Computed values

Calculations on CsK2F3 (P-3m1) with GW (G0W0 from r2SCAN) yield a theoretical direct gap E_g,dir of 9.376 eV. Calculations on PbGe₃SSe₃ (#8) (-2.25% strain applied along the [010] axis) with HSE06 yield a cell volume per atom of 24.5 A^3/atom. With HSE06, we obtain for Sn₂BaTe₃ (#164) (-1.2% strain applied along the [0001] axis) a theoretical band-gap energy of 0.96 eV. Calculations on Zr2NiPd (Pmc21) with r2SCAN yield a mass density of 8.089 g/cm³, a mean nearest-neighbour (NN) spacing of 2.691 Å, an a-axis length of 4.284 Å, a cell parameter along the b axis of 5.291 Å, a unit-cell parameter c of 6.296 Å and a ⟨d⟩ from the Pd site to its 9 NNs of 2.777 Å. Calculations on IrCr₂ (#227) with PBEsol yield an electronic density of states near the Fermi level (within about 0.2 eV) of 0.763 states/eV per atom. Calculations on Co₈RhPt (#83) (+3% (001) biaxial strain, out-of-plane dimension fixed) with r2SCAN yield a mean nearest-neighbour (NN) spacing of 2.555 Å, a distance from rhodium to the closest atom in its first coordination shell of 2.604 Å and a longest Rh–X distance (X = first-shell neighbor) of 2.613 Å. Calculations on MnHg₂PN₄ (#42) with HISS yield a highest spin moment of any atom of 3.631 Bohr magnetons. Calculations on Mo₄ZrHfO₁₆ (#6) (+1.6% (001) biaxial strain, out-of-plane dimension fixed) with HSE06 yield a theoretical direct gap E_g,dir of 4.871 eV. With r2SCAN, we obtain for GaNiPt₂ (#123) an a-axis length of 3.899 Å, a unit-cell parameter c of 3.623 Å, a mass density of 15.63 g/cm³ and a mean nearest-neighbour (NN) spacing of 2.661 Å. Calculations on Ag₂Pd₅Zr (#139) with MGGAC yield an electronic density of states near the Fermi level (within about 0.2 eV) of 0.347 states/eV per atom. With BEEF-vdW, we obtain for PdV₂ (#63) a theoretical band-gap energy of 0.00 eV. With HSE06, we obtain for InLaGeN₂O₂ (#156) (keeping the LaYGeN₂O₂ lattice) a theoretical band-gap energy of 1.81 eV.